Ni3Sn-type La3Al (P63/mmc), r2SCAN structure by DFT-PBEsol => product of bulk resistivity and electron mean free path for current along a, with constant mean free path 13.3 ×10⁻¹⁶ Ω m², ρ₀λ product along c (constant mean free path approximation) 19.5 ×10⁻¹⁶ Ω m², ratio λ/⟨σ⟩ of mean free path to direction-averaged conductivity (constant λ) 14.9 ×10⁻¹⁶ Ω m²
amorphous form of InGaZnO4, Zn atom (bonded to 4 O; to 5 O without the defect; 3.93 Å from the defect) at an O vacancy (charge +2; the missing O was bonded to 2 In and 1 Zn; nearest metals In at 2.0 Å, In at 2.1 Å, Zn at 2.8 Å, Zn at 3.5 Å and Ga at 3.6 Å) by LAK on r2SCAN geometries (remark: such values missed their lab check; a learned potential made the glass; includes a lasting rearrangement of the glass) => ⁶⁷Zn quadrupolar coupling constant C_Q -34.3 MHz